## IrGe2 (space group C2/m)
revTPSS results
remark: doubtful: it includes the strain energy of another functional's geometry
formation energy: -0.3 eV/atom

## MgPb5Se2Te4 (space group P3m1)
rev-vdW-DF2 results
remark: doubtful: it includes the strain energy of another functional's geometry
formation energy: -0.4 eV/atom

## As3 Ga2 In3 Sb2 (space group Imm2)
SevenNet-0 (machine-learned potential) results
formation energy: -0.2 eV/atom

## Cd2 Cl2 Te1 (space group P-3m1)
r²SCAN+D3(BJ) results
formation energy: -0.9 eV/atom

## Pt-Ni-Sn compound Pt2NiSn (space group P4/mmm)
DFT (LDA) results
formation energy: -0.3 eV/atom

## Mg-Nb-Cu compound MgNbCu2 (space group Fm-3m)
RPA@PBEsol results
remark: doubtful: it includes the strain energy of another functional's geometry
formation energy: 0.1 eV/atom

## Fe-Pd-Ga compound FePd2Ga (space group P4/mmm)
DFT-HSE06 results
remark: doubtful: it includes the strain energy of another functional's geometry
formation energy: -0.5 eV/atom

## Sr-Hg-Sn compound Sr2HgSn (space group Pm-3m)
GAM results
remark: doubtful: it includes the strain energy of another functional's geometry
formation energy: -0.3 eV/atom

## Sc4FeSeS2 (space group P2/m)
vdW-DF2 results
formation energy: -1.4 eV/atom

## C1 Hf4 N3 (space group C2/c)
PET-OMAD-S (machine-learned potential) results
formation energy: -1.8 eV/atom

## Al2P4N3As3 (space group Amm2)
PET-OMAD-S (machine-learned potential) results
remark: doubtful: it includes the strain energy of another functional's geometry
formation energy: 0.1 eV/atom

## strontium zirconium palladium oxide Sr2ZrPdO6 (space group Fm-3m)
DFT (LDA) results
formation energy: -2.7 eV/atom

## NpB6 (space group P4/mmm)
DFT-r2SCAN results
remark: doubtful: it includes the strain energy of another functional's geometry
formation energy: -0.5 eV/atom

## In-Co-Ni-Sn compound In2CoNiSn2 (space group R3m)
MACE-MPA-0 (machine-learned potential) results
formation energy: -0.1 eV/atom

## titanium tantalum molybdenum carbide Ti2TaMoC3 (space group P-1), P-1-type order, 80% pairs of dissimilar atoms
r²SCAN+D3(BJ)-ATM results
remark: doubtful: it includes the strain energy of another functional's geometry
formation energy: -0.7 eV/atom

## Cu2CdGeSeS3 (space group Cm), Cm order with 50% unlike pairs
DFT-HSE06 results
formation energy: -0.5 eV/atom

## Hf-Mn-Pd compound Hf4MnPd3 (space group P4/mmm)
DFT-HSE06 results
formation energy: -0.4 eV/atom

## Ag5 O4 P1 Te1 (space group P4/nmm)
DFT-r2SCAN results
formation energy: -1.0 eV/atom

## calcium selenide Ca4Se3 (space group R-3m)
optPBE-vdW results
formation energy: -1.8 eV/atom

## cubic barium titanate (space group Pm-3m)
DFT-HSE06 results
remark: doubtful: it includes the strain energy of another functional's geometry
formation energy: -3.3 eV/atom
expt.: BaTiO3 (P4mm): formation enthalpy -1659.8 kJ/mol (298 K)

## iron silicide Fe10Si (space group C2/m), FM spin arrangement
DFT-r2SCAN results
remark: doubtful
formation energy: -0.1 eV/atom

## lead vanadium fluoride PbVF6 (space group R-3m)
GAM results
formation energy: -2.7 eV/atom

## Ag2 Cd1 Se4 Si1 (space group Pmn21)
DFT-r2SCAN results
formation energy: -0.4 eV/atom

## tungsten molybdenum carbide WMo4C3 (space group I4/mcm)
DFT-r2SCAN results
formation energy: 0.4 eV/atom